Simulation summary

## Ba₃Te₂Se [Immm], electrons
HSE06+SOC results
highest power factor over relaxation time (300 K): 10 ×10¹⁰ W/(m K² s)
highest power factor over relaxation time (600 K): 26 ×10¹⁰ W/(m K² s)
highest power factor over relaxation time (900 K): 46 ×10¹⁰ W/(m K² s)

## SnSe5 [C2/m], electrons
HSE06+SOC results
highest power factor over relaxation time (300 K): 8.9 ×10¹⁰ W/(m K² s)
highest power factor over relaxation time (600 K): 28 ×10¹⁰ W/(m K² s)
highest power factor over relaxation time (900 K): 51 ×10¹⁰ W/(m K² s)